{"formula": "Ge2Si", "sg": "P3m1", "case": "-1% uniaxial strain along [11-20]", "xc": "PET-OMAD-S (machine-learned potential)", "mean atomic volume [Å3/atom]": 22}
{"formula": "monoclinic MnBiTe3", "sg": "C2/m", "xc": "optB88-vdW", "net spin moment [μB/atom]": 0.0}
{"formula": "alpha-quartz SiO2", "sg": "P3221", "case": "+2% biaxial strain in the (0001) plane", "xc": "DFT-PBE", "strain-induced change in total energy [meV atom⁻¹]": 2.008, "average in-plane normal stress (+ tensile, − compressive) [GPa]": 1.527}
{"formula": "trigonal NbSbCl", "sg": "P3m1", "xc": "DFT-r2SCAN", "D(E) averaged from about 0.2 eV below to about 0.2 eV above EF [states/eV per atom]": 0.497, "average vF [10⁵ m/s]": 4.533}